[r2SCAN] nickel zinc mercury germanide Ni8ZnHg5Ge2 [Amm2] (remark: doubtful: the cell and its end members may not have kept one structure): energy of mixing from Ni4Zn3Ge and Ni4Hg3Ge in the I4/mmm structure = 32.45 meV/atom